Computed values

Within PBEsol, TiHfC2 in I41/amd (on the lattice of TiTaC2) is found to have a density of states within about 0.2 eV of the Fermi level of 0.140 states/eV per atom.
rock salt niobium carbide (at 2 GPa) was studied in LDA, where its density of states within about 0.2 eV of the Fermi level equals 0.359 states/eV per atom and its mean Fermi velocity equals 8.204 10⁵ m/s.
Within PBE, cubic NbMo in Pm3̄m is found to have a density of states within about 0.2 eV of the Fermi level of 0.577 states/eV per atom, a mean Fermi velocity of 8.594 10⁵ m/s, a Drude plasma energy (mean over directions) of 8.500 eV, a resistivity times mean free path, ρλ (mean over directions) of 6.230 10⁻¹⁶ Ω m², a shear modulus (Hill average) of 81.12 GPa and a Young's modulus (Hill average) of 216.3 GPa.
Ta2NbCN2 in P3m1 was studied in r2SCAN, where its density of states within about 0.2 eV of the Fermi level equals 0.392 states/eV per atom, its Drude plasma energy (mean over directions) equals 3.992 eV, its Drude plasma energy (in the basal plane) equals 4.792 eV, its Drude plasma energy (along c) equals 1.375 eV, its resistivity times mean free path, ρλ (mean over directions) equals 14.10 10⁻¹⁶ Ω m² and its resistivity times mean free path, ρλ (in the basal plane) equals 9.778 10⁻¹⁶ Ω m².